Simulation summary

Calculations on a C substitutional on P neighboring the P vacancy (CP–VP) in ZB indium phosphide (charge +1, spin 1/2, about Cs symmetry, nucleus: In with 3 P at 2.52 Å, 4.43 Å from the atom with the most spin, mean of 2 alike) with PBEsol on HSE06 geometries (remark: this charge is never the stable one) yield a net spin within the atom's Voronoi cell of 0.149 electrons. Calculations on substitutional Bi neighboring substitutional Pt (BiSi–PtSi) in diamond cubic silicon (space group Fd-3m, #227) (charge 0, spin 1/2, about Cs symmetry, nucleus: Si with 4 Si at 2.34 to 2.36 Å, 3.61 Å from the atom with the most spin, mean of 2 alike) with DD-PBE0 on HSE06 geometries (remark: the ground state is unsure; the isotropic part lacks core polarization) yield a ²⁹Si isotropic hyperfine coupling constant of -12.8 MHz and an anisotropic ²⁹Si hyperfine constant b (A∥ = a + 2b) of -2.31 MHz. With ωB97M-V//r2SCAN+rVV10 with a CCSD(T) cluster correction, we obtain for the etch step (*O)Si(OH)3 + H2O(g) + H2O(g) → *OH + H2O(g) + Si(OH)4(g) (H2O breaking the last Si-O back bond, with a second H2O as the proton's relay; once the site has reacted with 1 H2O) on a-SiO2 with 4.1 OH/nm² (site with one Si atom initially bonded to four O atoms (1.61, 1.62, 1.63, 1.64 Å), 1.45 nm² surface cell) (remark: r2SCAN+rVV10 missed its lab check on barriers; a higher saddle may lie on the way; one patch of a glass that a learned potential made; one site of one small amorphous model; the surface is metastable, as it has a lower form) an Ea from the adsorbed state of 1.92 eV, a transition state energy with respect to the separated reactants of 0.68 eV, an ETS − E_products(ads) of 1.62 eV and an overall barrier including desorption (largest rise from any state to a later one) of 2.03 eV. With ωB97M-V//ωB97X-D3(BJ), we obtain for gaseous SbCl3(SMe2) (name: trichloro(dimethyl sulfide)antimony) an energy of the optimised cation (weakly bound fragments) relative to the cation at the neutral geometry of -0.63 eV and a ΔE for anion relaxation from the neutral equilibrium structure of -1.49 eV. With harmonic transition-state theory on rev-vdW-DF2, we obtain for the reaction CH3N(CH)CH3* → CH3N(CH)CH2* + H* on Al/Ru-terminated RuAl(110) (remark: this method missed its lab check on barriers) a decadic logarithm of the forward rate coefficient in s⁻¹ at 200 °C of 7.6, a decadic logarithm of the forward rate coefficient in s⁻¹ at 300 °C of 8.7, a decadic logarithm of the forward rate coefficient in s⁻¹ at 400 °C of 9.4 and a lg(k_rev/s⁻¹) at 300 °C, site-normalised, unit coverages of 6.2. With DFT-HSE06, we obtain for a Pt substitutional on Ti (PtTi) in antiferrodistortive STO (μ_tot(q = +1) = 1 μB, μ_tot(q = 0) = 0 μB) (remark: depends on the cell's size; the host itself traps this carrier about as well; may include a distortion of the host itself) a (0/+) level relative to the valence band maximum of 0.58 eV and a (0/+) level's depth below the conduction band minimum of 2.77 eV. Calculations on an Al substitutional on Zr neighboring a W substitutional on Hf (AlZr–WHf) in ordered Hf0.5Zr0.5O2 (space group Pc, #7) (polar orthorhombic phase, Hf and Zr in alternate (001) planes, charge 0, spin 1/2, about C1 symmetry, nucleus: O with 1 W at 2.06 Å, 2 Zr at 2.12 to 2.24 Å, 1 Hf at 2.35 Å and 1 O at 2.37 Å, 2.06 Å from the atom with the most spin) with r2SCAN on HSE06 geometries (remark: in a test radical the isotropic part was over 25% off the all-electron value) yield a ¹⁷O A_iso of -4.10 MHz and a ¹⁷O dipolar hyperfine coupling T (A∥ = a_iso + 2T) of -5.78 MHz. Calculations on an ordered monolayer of the alkyne C20H38 (R-C≡CH → RCC* + ½ H2, R = octadecyl) on clean nickel (111) surface (3.85 molecules per square nanometre, with 1 in the computational cell) with r2SCAN+rVV10 on rev-vdW-DF2 geometries (remark: not checked against measurements) yield a SAM formation energy per molecule vs the unfunctionalized surface and gas-phase precursor (negative if exothermic) of -3.41 eV and a work function of the surface without the monolayer of 5.00 eV.